With r²SCAN+rVV10, we obtain for YSCl in Pmmn, No. 59 a hole DOS mass m<sub>dh</sub> of 2.0 m₀, an effective density of states in the valence band at 300 K of 7.2e+19 cm^-3 and an energy separation between the two highest valence bands of 0.02 eV. Calculations on tin monoxide in Pbcm, No. 57 with r²SCAN+rVV10 yield a hole DOS mass m<sub>dh</sub> of 4.5 m₀, an effective density of states in the valence band at 300 K of 2.4e+20 cm^-3 and an energy separation between the two highest valence bands of 0.00 eV. Calculations on PdGeO<sub>4</sub> in C2/m, No. 12 with r²SCAN+rVV10 yield a hole DOS mass m<sub>dh</sub> of 4.2 m₀, an effective density of states in the valence band at 300 K of 2.1e+20 cm^-3 and an energy separation between the two highest valence bands of 0.38 eV. With r²SCAN+rVV10, we obtain for LuBr2Cl in C2 a hole DOS mass m<sub>dh</sub> of 2.2 m₀, an effective density of states in the valence band at 300 K of 8.2e+19 cm^-3 and an energy separation between the two highest valence bands of 0.13 eV. Calculations on CeBr3Cl in C2/m with r²SCAN+rVV10 yield a hole DOS mass m<sub>dh</sub> of 4.0 m₀, an effective density of states in the valence band at 300 K of 2e+20 cm^-3 and an energy separation between the two highest valence bands of 0.02 eV. With r²SCAN+rVV10, we obtain for LiBiI<sub>4</sub> in P2/m, No. 10 a hole DOS mass m<sub>dh</sub> of 1.6 m₀, an effective density of states in the valence band at 300 K of 5.2e+19 cm^-3 and an energy separation between the two highest valence bands of 0.04 eV. Calculations on Rh<sub>2</sub>TeSeBr<sub>2</sub> in Cm, No. 8 with r²SCAN+rVV10 yield a hole DOS mass m<sub>dh</sub> of 2.5 m₀, an effective density of states in the valence band at 300 K of 9.7e+19 cm^-3 and an energy separation between the two highest valence bands of 0.26 eV. Calculations on SnTe2Se6 in C2/m with r²SCAN+rVV10 yield a hole DOS mass m<sub>dh</sub> of 3.2 m₀, an effective density of states in the valence band at 300 K of 1.5e+20 cm^-3 and an energy separation between the two highest valence bands of 0.04 eV. With r²SCAN+rVV10, we obtain for Rh<sub>2</sub>Te<sub>2</sub>IBr in Cm, No. 8 a hole DOS mass m<sub>dh</sub> of 1.1 m₀, an effective density of states in the valence band at 300 K of 3e+19 cm^-3 and an energy separation between the two highest valence bands of 0.33 eV. Calculations on HgUI<sub>6</sub> in P-1, No. 2 with r²SCAN+rVV10 yield a hole DOS mass m<sub>dh</sub> of 5.5 m₀, an effective density of states in the valence band at 300 K of 3.2e+20 cm^-3, a splitting between the top valence band and the next same-spin band of 0.00 eV and a magnitude of the VBM offset between spin channels of 0.42 eV. With r²SCAN+rVV10, we obtain for YBr<sub>2</sub>Cl in C2/m, No. 12 a hole DOS mass m<sub>dh</sub> of 2.4 m₀, an effective density of states in the valence band at 300 K of 9.1e+19 cm^-3 and an energy separation between the two highest valence bands of 0.17 eV. Calculations on AgSnAsSe<sub>3</sub> in P2<sub>1</sub>/m, No. 11 with r²SCAN+rVV10 yield a hole DOS mass m<sub>dh</sub> of 1.4 m₀, an effective density of states in the valence band at 300 K of 4.1e+19 cm^-3 and an energy separation between the two highest valence bands of 0.23 eV.